compound	space group	system	theory	density of states within about 0.4 eV of the Fermi energy [states/eV per atom]
V$_3$B$_2$	P4/mbm, no. 127	cadmium-for-vanadium substitution (12-fold site), on 1 of 18 sublattice sites	GGA-PBEsol	0.428
Hf$_2$TiNi$_4$Si$_4$	Immm, no. 71	cobalt-for-nickel substitution, on 1 of 12 sublattice sites	TM	0.433
MoRu5	P-6m2	Ni substituting for Ru (site 4 of 6), 3.33% Ni	r2SCAN+SOC	0.890
ZrTi$_3$Ge$_3$Si$_5$	P2, no. 3	gallium-for-germanium substitution (next to 2 Ge, 7 Si, 3 Ti and 2 Zr), on 1 of 9 sublattice sites	HSE	0.306